Simulation summary

## BCFe₆Ga₂ [R-3m]
r2SCAN results
magnetic moment: 0.00 μB per atom

## B₄Nb₃PtRu [Pmmn]
PBEsol results
magnetic moment: 0.00 μB per atom